Computed values

Compound, Symmetry, Case, Functional, Remark, Effective mass of electrons [m0], lab value
rhombohedral NaFeF6, No. 148, -, HSE06 hybrid DFT, doubtful, 1.93, -
monoclinic W3Se3S2Te, No. 8, -, r2SCAN+D3(BJ), -, 0.61, -
tetragonal CuZnHgBSe4, No. 82, uniaxial [100] strain of +1%, DFT (PBEsol), doubtful: the gap is so narrow that the bands may be inverted, 0.05, -
monoclinic SbCl5, No. 14, pressurized to 2 GPa, r2SCAN+D3(BJ), doubtful, 2.48, -
Ag4ZrTe4, I-42m, -, r2SCAN meta-GGA, doubtful, 0.68, -
C8H8ClNO6, P-1, -, r2SCAN+D3(BJ), -, 2.92, -
rhombohedral InGaZnO4, No. 160, "biaxial ε_∥ = -1.5%, (11-20) plane", r2SCAN+D4, -, 0.23, unstrained InGaZnO4 (amorphous): electron mass 0.34 m_e
tetragonal Tl2NbO3F, No. 107, -, r2SCAN meta-GGA, doubtful, 0.48, -
orthorhombic CCl2F3I, No. 64, uniaxial [001] strain of +2.4%, rVV10, doubtful, 3.00, -
rhombohedral Y2S2Se, No. 166, -, rev-vdW-DF2, -, 0.79, -
C2H4O2SSe, Pc, at 6 GPa, rVV10, -, 0.79, -
BeSe, P63/mmc, at 8 GPa, HSE06 hybrid DFT, -, 0.38, -
triclinic Cu3AgNb4O12, No. 1, pressurized to 5 GPa, DFT (PBEsol), -, 0.94, -
tetragonal Ba5Se4Te, No. 87, -, r2SCAN meta-GGA, doubtful, 0.42, -
Cd2Mn2SSe3, P1, +1.2% uniaxial strain along [001], DFT (PBEsol), -, 0.20, -
orthorhombic InGaS3, No. 36, -, PBEsol+D3, -, 0.20, -